PBEsol ΔSCF on r²SCAN+rVV10 geometries run on bare Mo(110), Cl atom (bonded to Si) of intact adsorbed Si(nPr)Cl3, coverage 0.89 per nm² (remark: its lab check passed, but had no case like this; at best metastable, as a reacted form is lower; the hole is probably overscreened in this small cell; a charge-transfer final state, so the main line may lie higher) finished: E_B(Cl 2p3/2) (E_F = 0, calibrated to one experimental line) = 200.63 eV
r²SCAN run on amorphous InGaZnO4, O atom (neighbours Ga at 1.84 Å (which has 4 O), In at 2.12 Å (5 O), In at 2.16 Å (5 O); 3.27 Å from the defect) at an O vacancy holding one H (charge -1; as H on metal; the missing O was bonded to 3 In and 1 Ga; nearest metals Ga at 1.5 Å, Zn at 1.9 Å, Ga at 2.2 Å, Zn at 3.2 Å and Ga at 3.3 Å) (remark: such values missed their lab check; a learned potential made the glass; metals trap two of the electrons, and in HSE06 such forms are almost never as stable as charge +1) finished: oxygen-17 quadrupolar coupling C_Q = 5.13 MHz, electric field gradient asymmetry parameter = 0.32
r²SCAN+rVV10 run on amorphous SiO2 surface at a coverage of 4.1 OH per nm², C atom (in a molecule with no bond to the surface; bonded to H and 2 C; one of 2 alike) of intact adsorbed pyrrole, θ = 0.69 nm⁻² (remark: one small patch, and a learned potential made the glass; the surface is metastable, as it has a lower form) finished: r(C-H) = 1.08 angstrom, shortest C-C bond distance = 1.38 angstrom, longest C–C bond = 1.42 angstrom, perpendicular height above the outermost heavy atom of the adsorbate-free substrate = 1.0 angstrom
rev-vdW-DF2//r²SCAN+rVV10 run on amorphous HfO2 with 6.7 OH per nm², pinacolborane adsorbed, 1.19 nm² cell (remark: not checked against measurements; includes a surface proton's move; one patch of a glass that a learned potential made) finished: E_ads of the molecule (negative = bound) = -1.28 eV
r²SCAN+rVV10//rev-vdW-DF2 run on the reaction CH3CH2C(O)CHCCHC* + O* → CH3CHC(O)CHCCHC* + OH* on Ru(0001) (remark: not checked against measurements) finished: ΔE_rxn (species adsorbed separately) = 0.48 eV
r²SCAN ΔSCF on r²SCAN+rVV10 geometries run on clean RuAl(110) surface, N atom (in C6H18N3Si; bonded to 2 C and Si; N-C 1.42 to 1.46 Å, N-Si 1.81 Å) of reacted SiH(NMe2)3 (split into C6H18N3Si (on Ru) and H (on Ru)), θ = 1.00 nm⁻² (remark: its lab check passed, but had no case like this; other products may be lower) finished: E_B(N 1s) (E_F = 0, calibrated to one experimental line) = 398.13 eV
optB88-vdW on rev-vdW-DF2 geometries run on Cu(111) (clean surface), ordered monolayer of the amine C18H39N (R-NH2 → RNH2*, R = octadecyl), 2-molecule cell, 5.21 molecules/nm² (remark: not checked against measurements) finished: energy change per molecule on reaction of the gas with the uncoated surface (negative if energy is released) = -2.60 eV
ωB97M-V//ωB97X-D3(BJ) run on the gas-phase dissociative electron attachment e⁻ + WH5 → WH4⁻ + H (remark: not checked against measurements) finished: thermodynamic threshold energy at 0 K = 1.32 eV